{"formula": "ZnMg15S16", "sg": "#35", "xc": "r²SCAN", "r2SCAN electronic dielectric constant": 3.85}
{"formula": "ScLiS2", "sg": "#166", "xc": "r²SCAN", "r2SCAN electronic dielectric constant": 6.22}